Calculated properties

formula  case  method  remark  energy difference from the wurtzite phase, E − E_wurtzite [meV per formula unit]
zinc blende AlN with Dy on 4.17% of the cation sites  stress-free, one quasi-random Al46Dy2N48 cell  DFT-r2SCAN  not checked against measurements  55.1
Zr-doped zinc-blende GaN (6.25% of cation sites) with 2.08% compensating cation vacancies  zero stress, one Ga44Zr3N48 special quasirandom structure (SQS)  DFT (LDA)  not checked against measurements  19.8
Al0.67Sc0.33N with 12.5% cation-site Ge doping compensated by 4.17% cation-site vacancies in the layered-hexagonal (h-BN-type) phase, layers held planar  zero stress, one Al24Sc16Ge6N48 special quasirandom structure (SQS)  DFT (LDA)  not checked against measurements  68.8
zb-AlN supercell whose cation sublattice is 8.33% beryllium and whose anion sublattice is 8.33% oxygen  zero stress, one Al44Be4N44O4 special quasirandom structure (SQS)  r²SCAN+rVV10  not checked against measurements  43.6
layered h-ZnO (constrained flat) with 25% Mg on the cation sublattice and the dopants successively filling adjacent c-planes  fully relaxed Zn36Mg12O48 supercell  DFT (LDA)  not checked against measurements  65.5
zinc blende GaN with Hf on 6.25% of the cation sites and compensating vacancies on 2.08% of the cation sites  stress-free, one quasi-random Ga44Hf3N48 cell  HSE06 on r²SCAN+rVV10 geometries  not checked against measurements  30.7
cubic zinc-blende AlN with 27.1% of the cations substituted by Sc  zero stress, one Al35Sc13N48 special quasirandom structure (SQS)  DFT (LDA)  not checked against measurements  96.0
zinc blende Al0.83Sc0.17N with Lu on 16.7% of the cation sites  stress-free, one quasi-random Al32Sc8Lu8N48 cell  r²SCAN+rVV10  not checked against measurements  107.1